Task: estimate the PBEsol on HSE06 geometries result for a Hf–Zr defect pair (Hf_Al–Zr_Al) in alpha-Al2O3 (charge +1, spin 1/2, about C3 symmetry, nucleus: Al with 6 O at 1.81 to 1.99 Å, 2.93 Å from the atom with the most spin, mean of 3 alike).
Answer: ²⁷Al nuclear quadrupole coupling constant (NQCC) 2.27 MHz and site spin magnetisation (Voronoi-cell integration) 0.002 electrons

Q: What does HSE06 give for a Si–vacancy defect pair (Si_Al–Va_Al) in aluminum nitride AlN (charge -1, spin 1/2, about C1 symmetry, nucleus: Al with 4 N at 1.86 to 1.89 Å, 1.88 Å from the atom with the most spin)?
A: The ²⁷Al nuclear quadrupole coupling constant (NQCC) is -4.41 MHz, the asymmetry parameter of the electric-field-gradient (EFG) tensor is 0.89, the site spin magnetisation (Voronoi-cell integration) is 0.003 electrons, the spin-up minus spin-down s occupation in the atom's PAW sphere is -0.003 electrons, the p contribution to the site's PAW-sphere spin magnetisation is -0.005 electrons and the d-projected spin magnetization within the atom's PAW sphere is 0.005 electrons.